Simulation summary

inverse trirutile Cr2WO6 (P42/mnm) (temperature: 900) was studied in r2SCAN+U (remark: without scattering by spins), where its phonon thermal conductivity κ$_{ph}$ in the direction where it is highest, from the Boltzmann equation with r2SCAN+U at 900 K equals 7.90 W m-1 K-1, its average lattice thermal conductivity of the isotopically pure crystal at 900 K (BTE, r2SCAN+U) equals 7.51 W m-1 K-1, its a-axis lattice thermal conductivity κ$_{lat}$ at 900 K (r2SCAN+U, phonon BTE) equals 7.26 W m-1 K-1, its b-axis κ$_L$ at 900 K from the phonon BTE with r2SCAN+U equals 7.26 W m-1 K-1 and its phonon thermal conductivity in the c direction at 900 K from the BTE with r2SCAN+U force constants equals 7.90 W m-1 K-1.